Crystal; Space group; System; Theory; Remark; Result
NbIr intermetallic; Pmma; r²SCAN geometry, b < c < a setting; LAK + Boltzmann transport with a constant mean free path; the same calculation in r2SCAN missed its lab check; "low-field Hall coefficient R0 for H ∥ a at T = 295 K 0.033 ×10⁻¹⁰ m³/C; ordinary Hall coefficient for B ∥ b and ωcτ ≪ 1 at 295 K (RH < 0 for electrons) 1.18 ×10⁻¹⁰ m³/C; low-field ordinary Hall coefficient RH at 295 K for B ∥ c 0.841 ×10⁻¹⁰ m³/C; orientationally averaged weak-field ordinary Hall coefficient at 295 K 0.685 ×10⁻¹⁰ m³/C"
D022 Pd3Nb; -; r2SCAN-optimized geometry; LAK + Boltzmann transport with a constant mean free path; the same calculation in r2SCAN missed its lab check; "low-field Hall coefficient R0 for H ∥ a at T = 295 K 0.726 ×10⁻¹⁰ m³/C; low-field ordinary Hall coefficient RH at 295 K for B ∥ c 0.187 ×10⁻¹⁰ m³/C; orientationally averaged weak-field ordinary Hall coefficient at 295 K 0.546 ×10⁻¹⁰ m³/C"
Au3In intermetallic; Pmmn; cell edges ordered a < c < b; r2SCAN + Boltzmann transport with electron-phonon scattering; "this method missed its lab check on Hall coefficients for a constant mean free path; may not be converged"; "low-field Hall coefficient R0 for H ∥ a at T = 295 K -0.307 ×10⁻¹⁰ m³/C; ordinary Hall coefficient for B ∥ b and ωcτ ≪ 1 at 295 K (RH < 0 for electrons) -0.263 ×10⁻¹⁰ m³/C; low-field ordinary Hall coefficient RH at 295 K for B ∥ c 0.070 ×10⁻¹⁰ m³/C; orientationally averaged weak-field ordinary Hall coefficient at 295 K -0.167 ×10⁻¹⁰ m³/C; lattice-scattering-limited Hall mobility at 295 K based on averages over directions 1.5 cm² V⁻¹ s⁻¹"
D022 Al3Ti; I4/mmm; r2SCAN structure; PBEsol + Boltzmann transport with a constant relaxation time; "the same calculation in r2SCAN missed its lab check on Hall coefficients for a constant mean free path; a component's sign depends on the scattering that is assumed"; "low-field Hall coefficient R0 for H ∥ a at T = 295 K -0.263 ×10⁻¹⁰ m³/C; low-field ordinary Hall coefficient RH at 295 K for B ∥ c 1.26 ×10⁻¹⁰ m³/C; orientationally averaged weak-field ordinary Hall coefficient at 295 K 0.244 ×10⁻¹⁰ m³/C"
YPdTl intermetallic; P-62m; r2SCAN-optimized geometry; r2SCAN + Boltzmann transport with a constant relaxation time; "this method missed its lab check on Hall coefficients for a constant mean free path; a component's sign depends on the scattering that is assumed; so anisotropic that a polycrystal's value can lie far from the mean"; "low-field Hall coefficient R0 for H ∥ a at T = 295 K 1.85 ×10⁻¹⁰ m³/C; low-field ordinary Hall coefficient RH at 295 K for B ∥ c 15.7 ×10⁻¹⁰ m³/C; orientationally averaged weak-field ordinary Hall coefficient at 295 K 6.47 ×10⁻¹⁰ m³/C"
Ni12P5; I4/m; r2SCAN structure; HSE06 + Boltzmann transport with a constant relaxation time; the same calculation in r2SCAN missed its lab check on Hall coefficients for a constant mean free path; "low-field Hall coefficient R0 for H ∥ a at T = 295 K 4.66 ×10⁻¹⁰ m³/C; low-field ordinary Hall coefficient RH at 295 K for B ∥ c 1.64 ×10⁻¹⁰ m³/C; orientationally averaged weak-field ordinary Hall coefficient at 295 K 3.65 ×10⁻¹⁰ m³/C"
D022-Ga3Ti; -; r2SCAN-optimized geometry; r2SCAN + SOC + Boltzmann transport with a constant mean free path; "the same calculation in r2SCAN missed its lab check; a component's sign depends on the scattering that is assumed"; "low-field Hall coefficient R0 for H ∥ a at T = 295 K 2.03 ×10⁻¹⁰ m³/C; low-field ordinary Hall coefficient RH at 295 K for B ∥ c 2.58 ×10⁻¹⁰ m³/C; orientationally averaged weak-field ordinary Hall coefficient at 295 K 2.21 ×10⁻¹⁰ m³/C"
A15 Nb3Os; Pm-3n; r2SCAN structure; LAK + Boltzmann transport with a constant mean free path; the same calculation in r2SCAN missed its lab check; initial slope dρ_H/dB of the ordinary Hall resistivity at 295 K (negative if electron-like) 0.353 ×10⁻¹⁰ m³/C